Calculated properties

We ran r2SCAN meta-GGA on a substitutional Hf impurity at the Al site (Hf_Al) in ordered Ga₀.₈₇₅Al₀.₁₂₅As in F-43m, No. 216 (chemically ordered alloy) and found that its unpaired electrons (charge +1) is 0.0, its unpaired electrons (charge 0) is 1 and its local moment on the Hf atom (charge 0, in its PAW sphere) is 0.45 μB.